Calculated properties

formula, symmetry, method, result
KPdBrF2, Cmcm, r²SCAN, 3p-projected electron count per K site in the occupied bands 6.0; normalized first moment of the occupied K 3p projected density of states about E_F -12.39 eV; 4d-projected electron count per Pd site in the occupied bands 8.6; normalized first moment of the occupied Pd 4d projected density of states about E_F -2.62 eV; 4p-projected electron count per Br site in the occupied bands 5.2; normalized first moment of the occupied Br 4p projected density of states about E_F -3.94 eV
La5Sb2AsN, P4/mmm, r2SCAN+rVV10, optical absorption per unit volume of a small spherical particle in water between 400 and 700 nm 11 μm²/μm³; optical absorption per unit volume of a small spherical particle in water between 700 and 1350 nm 12 μm²/μm³